formula & symmetry & case & functional & remark & formation energy E_f [eV] \\
\hline
NaZnAs & P4/nmm, no. 129 & neutral arsenic vacancy, supercell size: 24 atoms, reference: pure elements & revPBE+D3(BJ) & doubtful: it includes the strain energy of another functional's geometry & 2.7 \\
Ni3Sn-type ZrNi3 & - & neutral zirconium antisite on the nickel site, supercell of 24 atoms, under nickel-rich conditions & DFT-LDA & doubtful: it includes the strain energy of another functional's geometry & 3.5 \\
CrSi2 & I4/mmm, no. 139 & neutral chromium vacancy, supercell of 27 atoms, under chromium-rich conditions & DFT (PBE) & - & 3.1 \\
MoOSe & P213, no. 198 & neutral selenium vacancy, supercell size: 24 atoms, reference: pure elements & DFT (PBEsol) & - & 1.3 \\
wurtzite BeTe & P63mc, no. 186 & neutral native beryllium interstitial, supercell of 48 atoms, under beryllium-rich conditions & AM05 & doubtful: it includes the strain energy of another functional's geometry & 3.7 \\
In2Ga2AlP5 & Cm, no. 8 & neutral phosphorus vacancy (next to 1 Al and 3 In), supercell size: 30 atoms, reference: pure elements & PET-OMat-S+D3(BJ) (machine-learned potential) & - & 1.9 \\
β-KBiS2 & - & neutral bismuth vacancy, supercell size: 28 atoms, reference: pure elements & SevenNet-l3i5 (machine-learned potential) & - & 3.2 \\
C15 YAl2 & - & neutral oxygen in an interstitial position, supercell of 48 atoms, under yttrium-rich conditions & r2SCAN meta-GGA & - & -3.8 \\
ZrTiC2 & R-3m, no. 166 & neutral titanium antisite on the zirconium site, supercell size: 28 atoms, reference: pure elements & DFT (PBEsol) & - & 0.2 \\
Ga6P2As3Sb & P3m1, no. 156 & neutral phosphorus antisite on the gallium site (site 5 of 6), supercell size: 36 atoms, reference: pure elements & DFT (PBEsol) & - & 2.2 \\
ZrGeTe4 & Cmc21, no. 36 & neutral tellurium vacancy (site 1 of 4), supercell size: 36 atoms, reference: pure elements & PW91 & doubtful: it includes the strain energy of another functional's geometry & 0.5 \\
GeSi4C & Imm2, no. 44 & neutral carbon vacancy, supercell size: 30 atoms, reference: pure elements & DFT-LDA & - & -0.2 \\
Bi2TiWO8 & C2, no. 5 & neutral oxygen vacancy (site 3 of 4), supercell size: 24 atoms, reference: pure elements & DFT-LDA & doubtful: it includes the strain energy of another functional's geometry & 4.8 \\
Zn2InAl3O8 & Cm, no. 8 & neutral native zinc interstitial, supercell size: 28 atoms, reference: pure elements & r2SCAN meta-GGA & doubtful: it includes the strain energy of another functional's geometry & 4.4 \\
L12 Pd3Fe & Pm-3m & neutral Pd-on-Fe antisite, 32-atom cell, Fe-rich & SevenNet-l3i5 (machine-learned potential) & - & 1.0 \\
Zr3CN2 & P-3m1, no. 164 & neutral carbon vacancy, supercell size: 24 atoms, reference: pure elements & PET-MAD-S 1.6 (machine-learned potential) & - & 1.9 \\
ScGa3O6 & R3, no. 146 & neutral scandium antisite on the gallium site (site 3 of 3), supercell size: 40 atoms, reference: pure elements & TPSS & doubtful: it includes the strain energy of another functional's geometry & -4.1 \\
SnSeS & Imma & neutral S vacancy, 24-atom cell, from the pure elements & DFT (PBEsol) & - & 1.4 \\
GeSi5N8 & R-3m, no. 166 & neutral nitrogen vacancy (next to 4 Si), supercell size: 28 atoms, reference: pure elements & MACE-MPA-0 (machine-learned potential) & - & 5.3 \\
SnGe15 & P3m1, no. 156 & neutral native tin interstitial, supercell of 48 atoms, under tin-rich conditions & SevenNet-l3i5 (machine-learned potential) & - & 2.1 \\
Ba2HfZrO6 & P4/mmm, no. 123 & neutral oxygen vacancy (next to 2 Hf), supercell size: 30 atoms, reference: pure elements & r2SCAN meta-GGA & - & 7.1 \\
Al2NP & R3m & neutral P vacancy, 28-atom cell, from the pure elements & MACE-MPA-0 (machine-learned potential) & - & 1.7 \\
TaMoN2 & P-3m1 & neutral Mo vacancy, 36-atom cell, from the pure elements & LAK & doubtful: it includes the strain energy of another functional's geometry & -0.3 \\
Hf2Ge & I4/mcm, no. 140 & neutral germanium vacancy, supercell of 24 atoms, under hafnium-rich conditions & MACE-MPA-0 (machine-learned potential) & - & 1.0 \\